Task: estimate the r2SCAN+rVV10 result for monoclinic (P21/c) HfO2 with Sc on 6.25% of the cation sites and P on 6.25% of the cation sites (stress-free, one quasi-random Hf28Sc2P2O64 cell).
Answer: angle between the a and c axes of the monoclinic cell (β) 100.2 ° and V per cation 34.55 Å3

Q: What does rev-vdW-DF2 give for the band of the Al-Cl stretch of Cl bonded to Al (one mode per cell) at the reacting site after the step MoCl5 → MoCl4* + Cl* on clean Al(111) surface (1.1 nm² cell) (remark: the product may have lower forms)?
A: The average length of the stretching bonds is 2.177 angstrom.

Task: estimate the r2SCAN with half a core hole result for an O atom (neighbours In at 2.09 Å (which has 5 O), In at 2.11 Å (6 O), In at 2.15 Å (6 O)) in amorphous In-Zn oxide (In:Zn = 5:1) (defect-free, quenched sample 4, 1 eV broadening, energy scale calibrated to ZnO's measured peak) (remark: not checked against measurements; a learned potential made the glass).
Answer: oxygen K-edge photoabsorption cross section at peak 1 of 2 0.98 Mb and absolute height of the 2nd of 2 peaks in the oxygen K-edge absorption spectrum 1.01 Mb

Q: What does BEEF-vdW on rev-vdW-DF2 geometries give for an ordered monolayer of the phosphonic acid C6H2F5O3P (R-PO(OH)2 → RPO3H* + ½ H2, R = pentafluorophenyl) on bare Rh(111) (3.22 molecules per nm², 2 per cell) (remark: not checked against measurements)?
A: The monolayer formation energy per molecule from the uncoated substrate and the vapor (negative values favorable) is -1.25 eV and the substrate work function before coating is 5.35 eV.

Task: estimate the rev-vdW-DF2 + harmonic transition-state theory result for F diffusion into the Al-terminated θ-CuAl2(001) surface (the most weakly bound atom of an adsorbed layer of 9.6 F atoms/nm² (7 per cell), with the others left on the surface, from its most stable site up to 2.15 Å deep to that 2.15 to 5 Å deep) (remark: not checked against measurements; the layer reconstructs the surface, and other reconstructions may be lower; a whole plane shifted sideways, so it may depend on the slab's size; metastable, as a structure with a displaced host atom lies lower; a lower minimum on the outer side makes the barrier from there higher; the saddle leads to a state with a displaced host atom).
Answer: base-10 logarithm of the rate constant in s⁻¹ at 200 °C 6.8, base-10 logarithm of the rate constant in s⁻¹ at 300 °C 7.9 and base-10 logarithm of the rate constant in s⁻¹ at 400 °C 8.6

Task: estimate the r2SCAN + T-matrix result for the Mg_Si defect in zinc-blende GeSi (ordered model, charge -2) (remark: not checked against measurements; the change in the bonds probably reaches beyond the atoms calculated; the real, disordered material conducts heat much less well).
Answer: lowest phonon scattering resonance frequency (sharp or broad) from phase-shift analysis 2.4 THz

Task: estimate the PBEsol result for interstitial H at the coincidence interface of NiAl(110) with N-terminated wurtzite AlN(000-1) (one solute atom per 0.93 nm², matched at 8:11 surface cells, rotated by 12.4°, AlN strained by 3.7% and -2.7%) (remark: the same calculation in r2SCAN missed its lab check; an idealized interface, with no sites tried inside the AlN; the conductor would break within itself first; includes a transfer of charge that parted faces wouldn't have).
Answer: Δ(2γ_int) per solute atom in the Rice-Wang model, solute on the AlN fracture surface (negative = embrittling) -2.41 eV

Q: What does rev-vdW-DF2 give for the band of the umbrella of SiH3 bonded to O (mixed with the antisymmetric deformation of SiH3 bonded to O; one mode per cell) at the reacting site before the step O-H* + O-SiH3* → (O)2SiH2* + H2 (earlier: SiH3(NiPr2) binds at O-H and loses NiPr2 as HNiPr2) on amorphous InGaZnO4 with 6.9 OH per nm² (1.2 nm² cell) (remark: not checked against measurements; one small patch, and a learned potential made the glass)?
A: The IR intensity per cell with the field normal to the surface is 23 km/mol.

Task: estimate the HSE06 ΔSCF result for an O atom (bonded to 1 Si at 1.62 Å and 1 Hf at 2.02 Å with an angle of 149°; 2.5 Å from the defect's centre; 1.3 Å into the amorphous SiO2 from the interface) at an O vacancy with added 2 H (charge +2; 0.9 Å into the monoclinic HfO2 from the interface) in a stack of monoclinic-phase (001) HfO2 on top of a-SiO2 (remark: atoms' shifts narrowly missed their lab check; one small model of the interface).
Answer: defect-induced shift in the O 1s binding energy of the same atom 0.75 eV

Q: What does HSE06 on r2SCAN geometries give for an O atom (bonded to 2 In and 1 Ga; 3.82 Å from the defect) at an O vacancy with one H 3.6 Å away (charge -1; as H on metal; the missing O was bonded to 2 In and 1 Zn; the metals nearest to the vacant site are In at 1.6 Å, In at 2.1 Å, In at 2.2 Å, Zn at 2.6 Å and Zn at 3.1 Å) in a-InGaZnO (In:Ga:Zn = 3:1:1) (remark: such values missed their lab check; a learned potential made the glass; it may ionize in a larger cell; metals trap two of the electrons, and in HSE06 such forms are almost never as stable as charge +1)?
A: The ¹⁷O C_Q is 5.72 MHz.

Task: estimate the HSE06 ΔSCF result for an Al atom (bonded to 4 O at 1.86 to 2.08 Å; 1.6 Å from the defect's centre; 4.1 Å into the amorphous Al2O3 from the interface at the Ga face (0001) of Al0.25Ga0.75N) at an O vacancy (charge 0; 3.6 Å into the amorphous Al2O3 from the interface at the Ga face (0001) of Al0.25Ga0.75N) in a stack of Al2O3 on Al0.25Ga0.75N(0001) (remark: atoms' shifts narrowly missed their lab check; one small model of the interface; the glass has partly ordered; the frozen core made Al's shifts 12% off in test molecules; includes this model's interface dipole).
Answer: Al 2p binding energy shift referenced to the average in the interior of defect-free Al0.25Ga0.75N 0.40 eV

Task: estimate the optB88-vdW//rev-vdW-DF2 result for the reaction Ir(EtCp)(chd)* → Ir(cyclo[C(CHCH3)CHCHCHCH])(chd)* + H* on Ir(111) precovered with 3.7 NH per nm² (1.61 nm² cell, chd: 1,3-cyclohexadiene) (remark: the same calculation in rev-vdW-DF2 missed its lab check on clean surfaces' barriers; the layer has a lower arrangement that the search missed; the search may have missed a lower arrangement of the layer).
Answer: energy barrier for the surface reaction from the adsorbed initial state 1.34 eV

Q: What does r2SCAN on HSE06 geometries give for a vanadium substitutional on aluminum in α-Al2O3 in R-3c, rhombohedral (charge +1, spin 1/2, about C1 symmetry, nucleus: Al with 6 O at 1.83 to 2.00 Å, 2.83 Å from the atom with the most spin)?
A: The Voronoi atomic spin population ρ is 0.003 electrons.

Task: estimate the r²SCAN result for the H-decorated V_O near the interface between the (100) face of orthorhombic Hf0.5Zr0.5O2 and amorphous Al2O3 (0.7 Å into the amorphous Al2O3 from interface 1) (remark: one site in one model; a lower structure may be missing; not checked against measurements).
Answer: passivation reaction energy with H2 molecules as atom reservoir (exothermic if negative), Fermi level at midgap of orthorhombic Hf0.5Zr0.5O2 -0.10 eV

Q: What does HSE06 on r2SCAN geometries give for an In atom (bonded to 5 O at 2.04 to 2.21 Å) in non-crystalline In-Zn oxide of metal composition In:Zn = 2:1 (defect-free, quenched sample 3) (remark: such values missed their lab check, which had only other elements; a learned potential made the glass)?
A: The ¹¹⁵In quadrupole coupling C_Q (eQV_zz/h) is 377 MHz.

Q: What does r²SCAN give for Ca dissolved in Ni2Al3 in P-3m1, trigonal (rich limits set by the pure elements or spontaneous vacancies, ignoring other compounds) (remark: this method missed its lab check; this route is in doubt)?
A: The Q (V_Ni mechanism, equilibrium, Ni-rich, from the most stable site) is 6.22 eV, the equilibrium activation energy Q for diffusion via Al vacancies in the Ni-rich limit, measured from its lowest-energy site is 2.72 eV, the equilibrium activation energy Q for diffusion via Ni vacancies in the Al-rich limit, measured from its lowest-energy site is 1.96 eV and the Q (V_Al mechanism, equilibrium, Al-rich, from the most stable site) is 3.79 eV.

Task: estimate the binary-encounter-Bethe (BEB) theory on Hartree-Fock orbitals with an ωB97M-V threshold result for gaseous Al(NEt2)3 (name: tris(diethylamido)aluminium) (remark: this method missed its lab check).
Answer: peak electron-impact TICS 41.2 Å²

Q: What does DD-PBE0 on HSE06 geometries give for O_i-Zr_Hf in o-HfO2 in Pca21, orthorhombic (charge +1, spin 1/2, about C1 symmetry, nucleus: O with 2 Hf at 2.04 to 2.15 Å and 1 Zr at 2.18 Å, 2.44 Å from the atom with the most spin) (remark: this charge is never the stable one; the electron may be partly the host's own)?
A: The ¹⁷O hyperfine coupling (A_xx + A_yy + A_zz)/3 is -4.87 MHz, the ¹⁷O anisotropic HFCC A_aniso (A∥ = A_iso + 2A_aniso) is -8.07 MHz, the C_Q(¹⁷O) is 1.33 MHz and the Voronoi atomic spin population ρ is 0.046 electrons.

Task: estimate the binary-encounter-Bethe (BEB) theory on Hartree-Fock orbitals with an ωB97M-V threshold result for gaseous Sb(SiMe3)2 (name: bis(trimethylsilyl)antimony) (remark: this method missed its lab check).
Answer: peak electron-impact TICS 29.1 Å²

Q: What does r²SCAN give for a Ga atom (bonded to 4 O; 3.83 Å from the defect) at an O vacancy with one H 2.8 Å away (charge -1; as H on metal; the missing O was bonded to 1 Ga and 2 Zn; the metals nearest to the vacant site are Zn at 1.5 Å, Ga at 1.6 Å, Zn at 1.9 Å, Zn at 3.2 Å and Zn at 3.5 Å) in non-crystalline Ga-Zn oxide of metal composition Ga:Zn = 1:5 (remark: such values missed their lab check; a learned potential made the glass; metals trap two of the electrons, and in HSE06 such forms are almost never as stable as charge +1)?
A: The quadrupole interaction constant C_Q of the ⁷¹Ga nucleus is 16.2 MHz and the η (EFG) is 0.27.

Task: estimate the collision-limit rate theory on r2SCAN-D4//ωB97X-D3(BJ) result for the vapor-phase conversion of HfF4 to Hf(N(CH3)2)F3 by protonolysis with HN(CH3)2 (byproduct HF) (remark: the same calculation in ωB97M-V missed its lab check on rates; no saddle was found, and the real rate may be far lower; the pair may be trapped as a complex; a second search found a slower path, over a saddle).
Answer: base-10 logarithm of an upper limit to the limiting high-pressure rate constant k_∞ in cm³ molecule⁻¹ s⁻¹ at 100 °C -24.3, base-10 logarithm of an upper limit to the limiting high-pressure rate constant k_∞ in cm³ molecule⁻¹ s⁻¹ at 200 °C -21.2, base-10 logarithm of an upper limit to the limiting high-pressure rate constant k_∞ in cm³ molecule⁻¹ s⁻¹ at 300 °C -19.1 and base-10 logarithm of an upper limit to the limiting high-pressure rate constant k_∞ in cm³ molecule⁻¹ s⁻¹ at 400 °C -17.7

Task: estimate the r2SCAN+rVV10 result for perovskite-type BaZrO3 with 1 Ba on the Zr sublattice and 1 vacancy on the O sublattice per 8 formula units (lowest arrangement found, stress-free, space group P1, pseudocubic axes a ≤ b ≤ c) (remark: not checked against measurements; the cell is polar, so this may be a frozen ferroelectric's response; includes local shifts around the defects).
Answer: ionic polarization calculated from formal charges 19.2 μC cm⁻²

Task: estimate the r²SCAN result for an O atom (bonded to 3 Ga at 1.83 to 1.91 Å) (the 4th highest in coupling of 5 such) in Ga2O3 (amorphous) (defect-free, quenched sample 5) (remark: such values missed their lab check; a learned potential made the glass).
Answer: ¹⁷O C_Q 5.70 MHz and η (EFG) 0.18

Task: estimate the rev-vdW-DF2 result for Al(CH3)2Cl adsorbed on the Al-terminated Al3Ti(110) surface pre-covered by 8.6 Br nm⁻² (1.4 nm² cell) (remark: the surface itself rearranges; the layer rearranges into a lower form than its reference; may include a further rebuilding of the surface).
Answer: longest intra-adsorbate Al-C bond length 1.96 angstrom and internal Al-Cl bond length of the adsorbate 2.16 angstrom